Computed values

formula	system	functional	remark	infrared intensity (per cell, field normal to the surface) [km/mol]
α-cristobalite SiO2(101) with 4.9 single silanols per nm²	band of the antisymmetric deformation of CH3 bonded to Si (6 modes per cell) at the reacting site before the step O-SiMe3* + AlMe3 → O-AlMe2* + SiMe4 (earlier: SiMe3(NMe2) binds at O-H and loses NMe2 as HNMe2), 1.6 nm² cell	DFT-PBEsol	not checked against measurements	11